Simulation summary

When a freestanding (111)-oriented brookite (Pbca) TiO2 film 6 cation layers thick (clean slab, indexed to a 9.2 × 5.4 × 5.1 Å bulk cell) is calculated with r2SCAN+rVV10 (remark: not checked against measurements), the ECoN in cation layer 1 from the surface (mean of both sides) is 4.9, the ECoN in cation layer 2 from the surface (mean of both sides) is 5.6 and the ECoN in cation layer 3 from the surface (mean of both sides) is 5.8.